Calculated properties

| compound | case | method | remark | E_seg at the most favorable segregation site, relative to a substitutional site in bulk Ru (negative if bound) [eV] |
|---|---|---|---|---|
| Ta at the symmetric [1-210] tilt grain boundary with (10-12) boundary plane in hcp Ru | solute concentration at the boundary of 1 atom/0.69 nm² | r2SCAN | this method missed its lab check | -0.51 |